Within DFT-r2SCAN, an O atom (bonded to 2 In, 1 Ga and 1 Zn at 1.83 to 2.35 Å) in low-density non-crystalline InGaZnO₄ (mass density 5.24 g/cm³) (defect-free, melt-quenched sample 3) (remark: such values missed their lab check; a learned potential made the glass) is found to have a ¹⁷O quadrupolar coupling constant C_Q of -2.24 MHz and an asymmetry η_Q of the quadrupole coupling tensor of 0.61.